Simulation summary

| Compound | Symmetry | Method | Formation enthalpy [eV atom⁻¹] |
|---|---|---|---|
| Ta2Mo3IrAl2 | P4mm, no. 99 | PBEsol | -0.22 |
| ZrAuZn4 | P6/mmm, no. 191 | HSE06 | -0.28 |